Simulation summary

V_Hf in monoclinic hafnium molybdate (C2/c) was studied in r2SCAN with HSE06 band edges, where its donor level (+/0) above E_v equals 1.55 eV, its donor ionization energy (+/0) equals 2.83 eV, its acceptor ionization energy (0/−) equals 1.85 eV, its acceptor level (0/−) below E_c equals 2.52 eV, its transition level (−/4−) above E_v equals 2.16 eV and its transition level (−/4−) below E_c equals 2.22 eV.
Within r2SCAN with HSE06 band edges, H_i in tetragonal Mg2ZnN2 (I4/mmm) is found to have a transition level (+/−) above E_v of 1.01 eV and a transition level (+/−) below E_c of 0.32 eV.